First-principles data

The (21-31) face of ordered Sn<sub>0.25</sub>Ge<sub>0.75</sub>Te (space group R3m, No. 160) was studied in r²SCAN+rVV10, where its specific surface energy equals 0.4 J/m².

The (11-23) face of ordered In<sub>0.75</sub>Al<sub>0.25</sub>As (space group R3m, No. 160) was studied in r2SCAN meta-GGA (remark: may be polar), where its specific surface energy equals 0.8 J/m².

The (2 1 1) face of Ge<sub>5</sub>Na<sub>2</sub>Ni<sub>3</sub> (space group Ibam, No. 72) (non-spin-polarized) was studied in r²SCAN+rVV10, where its specific surface energy equals 1.0 J/m².

Within r2SCAN meta-GGA, the (10-1) surface of Ca2As2O7 (space group C2/c) is found to have a specific surface energy of 0.7 J/m².

Within r2SCAN meta-GGA, the (113) surface of HfTa3Ni2 (space group Fmm2) (no spin) is found to have a specific surface energy of 2.5 J/m².

The (22-1) surface of HfMo7 (space group C2/m) was studied in r2SCAN meta-GGA, where its specific surface energy equals 3.1 J/m².

Within r²SCAN+rVV10, the (1 0 1) face of BiLi<sub>7</sub>S<sub>2</sub> (space group I4<sub>1</sub>md, No. 109) is found to have a specific surface energy of 0.6 J/m².

Within r²SCAN+rVV10, the (2-1-12) face of Ba<sub>3</sub>Pb<sub>6</sub>Se<sub>7</sub>Te<sub>2</sub> (space group P-31m, No. 162) is found to have a specific surface energy of 0.3 J/m².

Within r2SCAN meta-GGA, the (010) surface of NiAl3 (space group C2/m) (no spin) is found to have a specific surface energy of 1.2 J/m².

The (11-24) face of BaPt (space group P6<sub>3</sub>/mmc, No. 194) was studied in r²SCAN+rVV10, where its specific surface energy equals 0.9 J/m².

The (0 1 0) face of HfN<sub>2</sub>Ti<sub>2</sub> (space group Immm, No. 71) was studied in r2SCAN meta-GGA, where its specific surface energy equals 1.9 J/m².

The (0 0 1) face of C<sub>3</sub>Ga<sub>2</sub>Ge<sub>4</sub>Ti<sub>4</sub>V<sub>2</sub> (space group C2/c, No. 15) was studied in r2SCAN meta-GGA, where its specific surface energy equals 1.4 J/m².

The (1 0 0) face of BrClMn (space group Pmmn, No. 59) was studied in r²SCAN+rVV10, where its specific surface energy equals 0.2 J/m².

The (1 1 2) face of Co<sub>5</sub>Ge (space group P4/mmm, No. 123) was studied in r2SCAN meta-GGA, where its specific surface energy equals 1.9 J/m².

The (0001) face of O<sub>12</sub>WY<sub>6</sub> (space group R-3, No. 148) was studied in r²SCAN+rVV10, where its specific surface energy equals 1.1 J/m².

Within r2SCAN meta-GGA, the (0 0 1) face of CuMo<sub>4</sub>Na<sub>7</sub>O<sub>16</sub> (space group P2/m, No. 10) is found to have a specific surface energy of 0.3 J/m².

Within r²SCAN+rVV10, the (1 0 1) face of NdSe<sub>3</sub>Tl<sub>3</sub> (space group P2<sub>1</sub>/m, No. 11) is found to have a specific surface energy of 0.2 J/m².

Within r2SCAN meta-GGA, the (10-14) face of ordered Hf<sub>0.5</sub>Zr<sub>0.5</sub>C (space group R-3m, No. 166) is found to have a specific surface energy of 1.8 J/m².

Within r2SCAN meta-GGA, the (3 1 -1) face of AsBePSn (space group Cc, No. 9) is found to have a specific surface energy of 0.9 J/m².

The (011) surface of TiW2O6 (space group P21/c) was studied in r2SCAN meta-GGA, where its specific surface energy equals 1.5 J/m².

The (10-11) face of BrCdHS (space group P6<sub>3</sub>mc, No. 186) was studied in r²SCAN+rVV10, where its specific surface energy equals 0.3 J/m².

The (3 0 1) face of ordered Ge<sub>0.5</sub>Si<sub>0.5</sub>HCl (space group Pmmn, No. 59) was studied in r2SCAN meta-GGA (remark: perhaps lowered by a distortion), where its specific surface energy equals 0.0 J/m².

Within DFT (PBEsol), the (1 1 4) face of Al<sub>2</sub>MgPt<sub>2</sub> (space group I4/mmm, No. 139) is found to have a specific surface energy of 1.3 J/m².

Within r2SCAN meta-GGA, the (2 1 0) face of CuMg<sub>2</sub>Zn<sub>3</sub> (space group P4<sub>3</sub>32, No. 212) is found to have a specific surface energy of 1.3 J/m².

The (130) surface of Rb2CuAsSe4 (space group I-4) was studied in r2SCAN meta-GGA (remark: perhaps lowered by a distortion), where its specific surface energy equals 0.3 J/m².

Within r2SCAN meta-GGA, the (1 5 1) face of LaNiSn<sub>2</sub> (space group Cmcm, No. 63) (non-spin-polarized) is found to have a specific surface energy of 1.0 J/m².

Within r²SCAN+rVV10, the (320) surface of orthorhombic ZnSiN2 (space group Pna21) (remark: may be polar) is found to have a specific surface energy of 2.6 J/m².

The (1 0 0) face of ordered GaAs<sub>0.75</sub>P<sub>0.25</sub> (space group P-43m, No. 215) was studied in r²SCAN+rVV10, where its specific surface energy equals 1.2 J/m².

Within r2SCAN meta-GGA, the (11-1) surface of Cu11Au7Si2 (space group P1) is found to have a specific surface energy of 1.2 J/m².

The (2 1 0) face of ordered Hf<sub>1.5</sub>Zr<sub>1.5</sub>O<sub>5</sub>Se (space group Pc, No. 7) was studied in r²SCAN+rVV10, where its specific surface energy equals 1.6 J/m².

The (1 0 0) face of Ba<sub>2</sub>MgMoO<sub>6</sub> (space group Fm-3m, No. 225) was studied in r²SCAN+U, where its specific surface energy equals 1.2 J/m².

The (10-11) face of C<sub>2</sub>Sc<sub>3</sub> (space group P3m1, No. 156) was studied in r2SCAN meta-GGA (remark: may be polar), where its specific surface energy equals 1.2 J/m².